DFT results

crystal, space group, system, functional, remark, E_form [eV atom⁻¹]
NbMoCo8Al2, P3m1, -, DFT-LDA, doubtful: it includes the strain energy of another functional's geometry, -0.2
CaPdSn6, P4/mmm, -, GGA-PBEsol, -, -0.3
FeRhNi6, Fmmm, -, GGA-PBEsol, -, 0.0
CdHfF6, P-3, -, SevenNet-l3i5 (machine-learned potential), -, -3.1
Au4In2Sn, R-3m, -, r²SCAN, doubtful: it includes the strain energy of another functional's geometry, -0.1
CrPt9Au2, P4/mmm, -, MS1, doubtful: it includes the strain energy of another functional's geometry, -0.1
V3Hf2Ta3C8, P2/m, -, HSE, doubtful: it includes the strain energy of another functional's geometry, -0.7
Na4C4P3N, Amm2, -, GGA-PBEsol, -, 0.5
CsBe2I5, C2, -, SCAN, -, -1.1
Cs2PdCdBr6, I4/mmm, -, HSE, -, -1.3
CsK2Au3Sb2, R-3m, -, PBEsol+D3, -, -0.3
Mn2Ag2AsS6, C2/m, "C2/m chemical order, 56% hetero-pairs", HSE, doubtful: it includes the strain energy of another functional's geometry, -0.3